[ωB97M-V/C-PCM//B3LYP-D4] the aqueous reaction H2O2 + Ga(OH)2(NHGa(OH)2(H2O))(H2O) → Ga(OH)2(OOH)(H2O) + Ga(OH)2(NH2)(H2O), undissociated molecules at 1 mol/L in pure water, no explicit solvent (remark: checked against only a few measurements): Gibbs free energy of reaction at 25 °C = 6.5 kJ mol⁻¹
[ωB97M-V//ωB97X-D3(BJ)] fragmentation of gaseous NbCl4⁺ to NbCl3⁺ and a neutral Cl atom (remark: not checked against measurements): energy of dissociation at 0 K = 4.24 eV
[r2SCAN on PBEsol geometries] Al2Sc (Fd-3m), antisite disorder, long-range atomic order 0.76, ordered limit 1, random limit 0: approximate percentage of the projected density of states at EF on Sc atoms = 85 %, approximate percentage of the projected density of states at EF on Al atoms = 15 %
[r²SCAN] silicon, palladium at a substitutional site, ground-state structure at each charge state q (remark: the spin is unsure): (+1/0) level relative to the valence band maximum = 0.21 eV, pressure coefficient of ε(+1/0) − EV = -4 meV/GPa, d(EC − ET)/dp, +1/0 level = -13 meV/GPa; vs measured: Si (Fd-3m): defect level above the valence band 0.33 eV (for Pd, donor, +/0)
[GGA-PBEsol] P42/nmc tetragonal ZrO2, Gd on 6.25% of cation sites, compensating O vacancies on 1.56% of O sites, 0 GPa, Zr30Gd2O63 quasirandom supercell, single configuration (remark: not checked against measurements): shortest pseudocubic lattice parameter = 5.088 angstrom, intermediate axis length of the pseudocubic unit cell = 5.098 angstrom, maximum pseudocubic lattice parameter = 5.163 angstrom
[LAK ΔSCF on r2SCAN geometries] a-InGaZnO4 obtained at a quenching rate of 270 K ps⁻¹, metal with a share of the trapped electrons at an O vacancy holding one H (charge -1; with two electrons trapped on metals) (remark: not checked against measurements; a learned potential made the glass; without the cell's charged background, about 0.2 eV higher per unit of positive charge; most sites may ionize in a larger cell; most sites include a lasting rearrangement of the glass; most sites are probably less stable than at charge +1): Zn 2p binding energy minus its mean value in the defect-free film (averaged over 9 Zn sites) = 0.02 eV, Zn 2p binding energy minus its mean value in the defect-free film (minimum over 9 Zn sites) = -0.38 eV, Zn 2p binding energy minus its mean over Zn atoms in the defect-free film, highest of 9 sites where the atom in question is Zn = 0.51 eV
[r2SCAN on r2SCAN+rVV10 geometries] Ir(111), with a quarter layer of O in fcc hollows (2×2), Si atom (bonded to 3 H and N; one of 3 alike) of intact adsorbed trisilylamine, coverage 0.98 per nm² (remark: at best metastable, as a reacted form is lower): Bader charge on Si in the ground state = 2.68 e, q_Bader(Si) with the core hole (hole charge included) = 1.85 e, number of electrons gained by the adsorbate on core-hole formation from Bader analysis, which overestimates the charge transfer = 0.45
[one-shot HSE06 on r2SCAN+rVV10 orbitals and geometries] free-standing fluorite (Fm-3m) CeO2(100) slab with 6 cation layers, before adsorption (remark: this method missed its lab check; the k-mesh can miss a band edge): ionization energy from the bulk VBM averaged over both surfaces = 8.13 eV
[HSE] 4H-silicon carbide (P63mc), beryllium at the carbon position, quasi-cubic C site, spin moment 0 μB in charge state +4 and 1 μB in charge state +3 (remark: it has rearranged away from the named sites; an unsure charge correction): (+4/+3) level relative to the valence band maximum = 0.74 eV, (+4/+3) level's depth below the conduction band minimum = 2.40 eV
[transition-state theory on r2SCAN+rVV10 (no better than guessing on published processes)] bare Cu(111) versus amorphous HfO2 with 6.7 OH per nm², initial uptake of HfCl4 after the inhibitor butylphosphonic acid (100 Pa; a layer with a one-molecule gap in each cell wherever it stays), precursor at 10 Pa (remark: this method missed its lab check on sticking probabilities; first steps on ideal surfaces, not a film's selectivity; one patch of a glass that a learned potential made; this approach missed its lab check on selectivity; uptake on Cu(111) is rough; uptake on HfO2 may be too high): log10 uptake rate on Cu(111) minus log10 uptake rate on HfO2 at 150 °C = -9.8, log10 uptake rate on Cu(111) minus log10 uptake rate on HfO2 at 250 °C = -8.8, log10 uptake rate on Cu(111) minus log10 uptake rate on HfO2 at 350 °C = -8.1
[rev-vdW-DF2] H-transfer step from adsorbed CH3C(C)CCH2 to the Ru(0001) surface, CH3C(C)CCH2* → CH3C(C)CCH* + H* (remark: this method missed its lab check): forward activation barrier from the adsorbed reactant = 0.38 eV
[PBEsol ΔSCF on r2SCAN geometries] zinc oxide, complex of fluorine at the oxygen position and magnesium at the zinc position, charge +1, atom: Mg with 3 O at 1.93 to 1.94 Å and 1 F at 1.97 Å, part of the defect (remark: such values missed their lab check, which had only other elements; the frozen core may make Mg's shifts 10 to 20% too large): Mg 2p core-level shift with respect to Mg_Zn in the 0 charge state = 0.92 eV
[LAK on r2SCAN geometries] amorphous Ga-Zn oxide (Ga:Zn = 2:1), O atom (bonded to 2 Ga at 1.76 to 1.80 Å), defect-free, quenched sample 1 (remark: such values missed their lab check; a learned potential made the glass): oxygen-17 quadrupolar coupling C_Q = 4.57 MHz
[r²SCAN] molybdenum disilicide (I4/mmm), Mo vacancy at the stacking fault on (110), 1/4[1-11] translation across the fault plane: V_rel (far from the fault) = -3.1 Å^3
[r2SCAN+rVV10] m-HfO2 (111) slab in vacuum (P21/c, 2 cation layers), 4 O per face in a 49 Å² surface unit cell, each replaced with 2 F (remark: the same calculation in HSE06 missed its lab check; it may have no barrier to the lower form; only metastable; the k-mesh can miss a band edge): ionization energy from the bulk VBM averaged over both surfaces = 10.15 eV
[HSE06 on r2SCAN+rVV10 geometries] Y,Ta-codoped polar orthorhombic Hf0.5Zr0.5O2 (Pca2₁) with 12.5% Y and 12.5% Ta on the cation sites, at zero stress, one Hf12Zr12Y4Ta4O64 SQS realization, spatially uniform switching, roles of polar and spacer layers exchanged (remark: another path to the same state is lower): calculated energy band gap (at the transition state) = 5.72 eV
[r²SCAN] germanium, manganese at a substitutional site, ground-state structure at each charge state q: V_rel (q = 0) = 2.5 Å^3, lower bound over defect orientations of the formation energy change per unit tensile biaxial strain in the (001) plane, defect charge 0 = -50 meV/%, maximum dE_f/dε over defect orientations for biaxial tensile strain in the (001) plane, charge state 0 = 3 meV/%, dE_f/dε for uniaxial stress ∥ [110] (ε > 0 in tension, q = 0, min. over orientations) = -24 meV/%, rate of change of the formation energy with uniaxial-stress tensile strain along [110], q = 0, highest value over orientations = 1 meV/%
[r2SCAN+rVV10] amorphous SiO2 with 4.1 OH per nm², tetrakis(dimethylamido)titanium adsorbed on a full inhibitor layer of bis(dimethylamino)dimethylsilane (bound by SiMe2(NMe2)2 + H* → SiC4H12N* + C2H7N; 2.1 per nm²), 1.45 nm² cell (remark: not checked against measurements; one patch of a glass that a learned potential made; the slab has a lower form): E_ads of the molecule (negative = bound) = -0.71 eV
[RPA@PBEsol//r2SCAN+rVV10] Si0.5Ge0.5(100)(2×1) with one H on each dimer atom and 1.6 HCl per nm² adsorbed onto it, reaction HCl(g) → HCl(surface, split or whole), 1.23 nm² surface cell (remark: r2SCAN+rVV10 missed its lab check on metals; a rebuilt layer, which a real surface needn't reach; one random arrangement of the alloy): integral reaction energy at this coverage, averaged from zero coverage = -0.82 eV
[LAK on r2SCAN geometries] amorphous In-Zn-O with In:Zn = 1:5, O atom (bonded to 4 Zn; 3.77 Å from the defect) at interstitial H (charge +1; as a hydroxyl; nearest metals Zn at 2.3 Å, Zn at 2.4 Å, Zn at 2.4 Å, Zn at 2.5 Å and Zn at 2.9 Å) (remark: such values missed their lab check; a learned potential made the glass; includes a lasting rearrangement of the glass): oxygen-17 quadrupolar coupling C_Q = 3.24 MHz
[r2SCAN+rVV10] B-doped monoclinic HfO2 (P21/c) with B on 6.25% of cation sites and charge-compensating vacancies on 1.56% of O sites, 0 GPa, Hf30B2O63 quasirandom supercell, single configuration: average effective coordination number of B = 3.0, average length of bonds to B = 1.384 angstrom, average effective coordination number of Hf = 6.6, average length of bonds to Hf = 2.122 angstrom, average effective coordination number of O = 3.1, average length of bonds to O = 2.050 angstrom
[GGA-PBEsol] CaTiO3 (perovskite, 8 f.u. cell, 2 Hf in place of Ti), SQS, no configurational averaging, zero stress, space group: P21, pseudocubic axes: a ≤ b ≤ c (remark: not checked against measurements): a = 3.845 angstrom, unit-cell edge length b = 3.853 angstrom, unit-cell dimension c = 3.860 angstrom, V per formula unit = 57.17 Å^3, avg. ∠M–X–M (X = anion linking MX₆ octahedra) = 151.2 °, maximum angular distortion of the unit cell from 90° = 1.4 °
[transition-state theory on PBEsol] isolated Rh adatom on Rh(111) with 0.25 ML of Pb substituted into the surface layer (remark: not checked against measurements; the added element's arrangement is assumed): single-path hopping rate in the most favourable direction at 25 °C = 52 s⁻¹, single-path hopping rate in the most favourable direction at 100 °C = 5900 s⁻¹, single-path hopping rate in the most favourable direction at 250 °C = 1.3e+06 s⁻¹, single-path hopping rate in the most favourable direction at 400 °C = 2.6e+07 s⁻¹
[PBE0-D3(BJ)] gas-phase reaction Zn(Me-amd)2 → Zn(Me-amd) + Me-amd, Me-amd: N,N'-dimethylacetamidinato: min. d(Zn-N) to the dissociating ligand, reactant structure = 2.025 angstrom, longest Zn-N bond length to the leaving ligand in the reactant = 2.028 angstrom, sum of Wiberg-Mayer bond orders to the leaving ligand = 0.49, Bader charge of the leaving ligand in the reactant = -0.61 e, vertical electronic dissociation energy (unrelaxed fragments) = 380 kJ mol⁻¹